First-principles data

According to r2SCAN, MgNb2N3 (P63/mcm) has a bulk modulus of 277 GPa.

At the r2SCAN+rVV10 level, AgCl2 (C2/m) shows a bulk modulus of 21 GPa.

At the r2SCAN level, La2Pt (R-3m) shows a bulk modulus of 24 GPa.

According to r2SCAN, Cd2Ta2O7 (Fd-3m) has a bulk modulus of 174 GPa.

At the r2SCAN level, K2NdAs5O15 (Cc) shows a bulk modulus of 32 GPa.

At the r2SCAN level, RaCa2O3 (P-3m1) shows a bulk modulus of 93 GPa.

At the r2SCAN level, BaInSn (P3m1) shows a bulk modulus of 35 GPa.

At the LDA level, Ni8Ru (I4/mmm) shows a bulk modulus of 262 GPa.

At the r2SCAN+rVV10 level, BiIn2Te3 (P-3m1) shows a bulk modulus of 43 GPa.

According to r2SCAN, Ti4Zn2N (Fd-3m) has a bulk modulus of 156 GPa.

At the r2SCAN+rVV10 level, MgZrO3 (R3c) shows a bulk modulus of 163 GPa.

At the r2SCAN level, Mn2FeAl3 (C2/m) shows a bulk modulus of 110 GPa.